First-principles data

Q: What does r2SCAN meta-GGA give for Sr2PtAuN in P4/mmm?
A: The absorption of a small sphere in water (400 to 700 nm) is 25 μm²/μm³ and the absorption of a small sphere in water (700 to 1350 nm) is 12 μm²/μm³.

Q: What does r2SCAN meta-GGA give for Ni3AlGe in P-1?
A: The absorption of a small sphere in water (400 to 700 nm) is 18 μm²/μm³ and the absorption of a small sphere in water (700 to 1350 nm) is 5.6 μm²/μm³.

Task: estimate the r2SCAN meta-GGA result for Sc4CoPt3 in I4/mmm.
Answer: absorption of a small sphere in water (400 to 700 nm) 24 μm²/μm³ and absorption of a small sphere in water (700 to 1350 nm) 6.7 μm²/μm³

Task: estimate the r2SCAN meta-GGA result for V3Rh3Ir2 in Immm.
Answer: absorption of a small sphere in water (400 to 700 nm) 6.7 μm²/μm³ and absorption of a small sphere in water (700 to 1350 nm) 2.7 μm²/μm³

Q: What does r²SCAN+rVV10 give for Ca2ScZrBi4 in P2/m?
A: The absorption of a small sphere in water (400 to 700 nm) is 15 μm²/μm³ and the absorption of a small sphere in water (700 to 1350 nm) is 7.2 μm²/μm³.

Q: What does r²SCAN+rVV10 give for CaFeP in P4/nmm?
A: The absorption of a small sphere in water (400 to 700 nm) is 17 μm²/μm³ and the absorption of a small sphere in water (700 to 1350 nm) is 4.0 μm²/μm³.

Task: estimate the r²SCAN+rVV10 result for La4YBi5 in I4/m.
Answer: absorption of a small sphere in water (400 to 700 nm) 11 μm²/μm³ and absorption of a small sphere in water (700 to 1350 nm) 4.5 μm²/μm³

Task: estimate the r2SCAN meta-GGA result for Pd6AuIn2 in C2/m.
Answer: absorption of a small sphere in water (400 to 700 nm) 24 μm²/μm³ and absorption of a small sphere in water (700 to 1350 nm) 5.2 μm²/μm³